Calculated properties

compound & symmetry & theory & EFG Vzz (Na) [×10²¹ V/m²] & η of the EFG at Na & Na quadrupolar coupling constant CQ (absolute value) [MHz] & highest ν_NQR(Na) [MHz] & EFG Vzz (Ti) [×10²¹ V/m²] & η of the EFG at Ti \\
\hline
Na₃TiIr₃S₈ & R-3m, No. 166 & r²SCAN & 0.30 & 0.25 & 0.761 & 0.384 & 0.54 & 0.00 \\